1. one silicon atom incorporated on the titanium sublattice of Al3Ti at 1.3 Å below the aluminum-terminated (110) face, silicon relaxes away from the ideal site: rev-vdW-DF2 vertical offset of Si above the highest atoms of the clean substrate -0.19 angstrom, off-center displacement of Si 1.06 angstrom, shortest d(Si–Al) 2.67 angstrom, net charge on silicon (Bader partitioning) -1.38 e, maximum displacement of the host atoms 0.18 angstrom